Relaxed structures from a DFT study of HNMe2 adsorbed on bare Si(111), with adatoms and rest atoms (2×2)

They can include metastable forms and reference structures, such as a clean host or a free molecule. Learned potentials proposed many of the starting structures, and made any amorphous part.

A slab (C2H19NSi75), relaxed in r2SCAN+rVV10 with the first 36 atoms held:
97
Lattice="13.3149 0 0 -6.6574 11.531 0 0 0 31" pbc="T T F"
H 2.221 0.004 5
H 8.894 0.004 5.002
H 5.543 1.939 5.002
H 12.199 1.91 5.002
H 2.236 3.848 5.002
H 8.879 3.847 5
H -1.115 5.782 5.002
H 5.541 5.754 5.002
H -4.421 7.691 5.002
H 2.221 7.691 5
H -1.116 9.598 5.002
H 5.543 9.626 5.002
Si 2.219 0 6.497
Si 8.877 0 6.497
Si -1.11 1.922 6.497
Si 5.548 1.922 6.497
Si 2.219 3.844 6.497
Si 8.877 3.844 6.497
Si -1.11 5.766 6.497
Si 5.548 5.766 6.497
Si -4.438 7.687 6.497
Si 2.219 7.687 6.497
Si -1.11 9.609 6.497
Si 5.548 9.609 6.497
Si 0 0 7.282
Si 6.657 0 7.282
Si 3.329 1.922 7.282
Si 9.986 1.922 7.282
Si 0 3.844 7.282
Si 6.657 3.844 7.282
Si -3.329 5.766 7.282
Si 3.329 5.766 7.282
Si 0 7.687 7.282
Si 6.657 7.687 7.282
Si -3.329 9.609 7.282
Si 3.329 9.609 7.282
Si 0.066 0.002 9.613
Si 3.289 1.863 9.63
Si 9.953 1.982 9.613
Si 6.73 3.841 9.63
Si 9.954 5.702 9.63
Si 3.297 5.832 9.63
Si 0.073 7.693 9.63
Si 3.296 9.554 9.613
Si -3.368 9.671 9.63
Si 6.658 0.002 9.671
Si 0.001 3.845 9.671
Si 6.658 7.689 9.671
Si 11.095 0.003 10.042
Si 4.439 3.845 10.068
Si -2.219 7.689 10.068
Si 4.452 0.001 10.519
Si 1.097 1.933 10.52
Si 7.766 1.907 10.521
Si -2.203 3.839 10.521
Si 1.104 5.756 10.519
Si 7.761 5.778 10.52
Si 4.454 7.695 10.521
Si 1.108 9.627 10.521
Si 7.755 9.601 10.52
Si 11.098 0.004 12.268
Si 4.442 3.849 12.341
Si -2.215 7.693 12.34
Si 4.3 0.004 12.927
Si 1.166 1.798 12.926
Si 7.851 2.033 12.927
Si 10.961 3.83 12.926
Si 7.842 5.645 12.928
Si 1.181 5.888 12.928
Si 4.304 7.708 12.926
Si 1.195 9.502 12.926
Si -5.493 9.737 12.925
Si 9.038 0.001 13.475
Si 12.128 1.787 13.473
Si 5.504 2.017 13.451
Si 2.324 3.839 13.451
Si 5.494 5.684 13.451
Si -1.166 5.854 13.451
Si -4.333 7.696 13.451
Si -1.153 9.521 13.452
Si 5.469 9.752 13.473
Si 2.216 0.001 14.029
Si 8.882 3.839 14.032
Si 2.223 7.692 14.029
Si 4.44 3.846 14.734
Si -2.217 7.689 14.734
Si 11.098 0.004 14.751
N 4.486 11.465 16.726
H 4.367 9.374 16.828
H 2.804 10.195 16.832
H 6.462 10.765 16.809
H -0.352 0.992 16.858
H 10.608 0.744 17.035
C 12.537 0.058 17.219
C 3.822 10.232 17.216
H 12.555 0.026 18.309
H 3.82 10.215 18.306

A slab (C2H19NSi75), relaxed in r2SCAN+rVV10 with the first 36 atoms held:
97
Lattice="13.3149 0 0 -6.6574 11.531 0 0 0 31" pbc="T T F"
H 2.221 0.004 5
H 8.894 0.004 5.002
H 5.543 1.939 5.002
H 12.199 1.91 5.002
H 2.236 3.848 5.002
H 8.879 3.847 5
H -1.115 5.782 5.002
H 5.541 5.754 5.002
H -4.421 7.691 5.002
H 2.221 7.691 5
H -1.116 9.598 5.002
H 5.543 9.626 5.002
Si 2.219 0 6.497
Si 8.877 0 6.497
Si -1.11 1.922 6.497
Si 5.548 1.922 6.497
Si 2.219 3.844 6.497
Si 8.877 3.844 6.497
Si -1.11 5.766 6.497
Si 5.548 5.766 6.497
Si -4.438 7.687 6.497
Si 2.219 7.687 6.497
Si -1.11 9.609 6.497
Si 5.548 9.609 6.497
Si 0 0 7.282
Si 6.657 0 7.282
Si 3.329 1.922 7.282
Si 9.986 1.922 7.282
Si 0 3.844 7.282
Si 6.657 3.844 7.282
Si -3.329 5.766 7.282
Si 3.329 5.766 7.282
Si 0 7.687 7.282
Si 6.657 7.687 7.282
Si -3.329 9.609 7.282
Si 3.329 9.609 7.282
Si 0.068 0.002 9.613
Si 3.289 1.863 9.63
Si 9.954 1.98 9.613
Si 6.73 3.841 9.63
Si 9.954 5.702 9.63
Si 3.298 5.832 9.63
Si 0.073 7.693 9.63
Si 3.297 9.554 9.613
Si -3.367 9.671 9.63
Si 6.658 0.002 9.671
Si 0.001 3.845 9.671
Si 6.658 7.689 9.671
Si 11.098 0.001 10.042
Si 4.439 3.844 10.068
Si -2.219 7.688 10.068
Si 4.452 0.001 10.52
Si 1.097 1.933 10.521
Si 7.766 1.907 10.521
Si -2.203 3.838 10.521
Si 1.104 5.756 10.519
Si 7.761 5.778 10.519
Si 4.454 7.695 10.521
Si 1.108 9.627 10.52
Si 7.755 9.601 10.521
Si 11.098 0.005 12.268
Si 4.441 3.849 12.341
Si -2.216 7.693 12.34
Si 4.296 0.004 12.928
Si 1.165 1.798 12.927
Si 7.851 2.032 12.926
Si 10.96 3.831 12.926
Si 7.839 5.647 12.927
Si 1.18 5.888 12.928
Si 4.303 7.708 12.927
Si 1.194 9.502 12.925
Si -5.493 9.737 12.926
Si 9.04 0 13.473
Si 12.126 1.788 13.475
Si 5.503 2.017 13.451
Si 2.324 3.839 13.451
Si 5.492 5.684 13.452
Si -1.166 5.854 13.451
Si -4.333 7.696 13.451
Si -1.154 9.521 13.451
Si 5.469 9.75 13.472
Si 2.213 0.002 14.032
Si 8.879 3.841 14.029
Si 2.221 7.694 14.029
Si 4.439 3.846 14.734
Si -2.218 7.69 14.734
Si 11.098 0.001 14.751
N 11.013 0 16.727
H 9.176 1.006 16.836
H 10.588 2.068 16.8
H 2.873 10.046 16.8
H 4.529 9.437 16.893
H 11.975 0.132 17.038
C 10.192 1.139 17.207
C 3.859 10.226 17.228
H 10.191 1.167 18.298
H 3.799 10.241 18.317
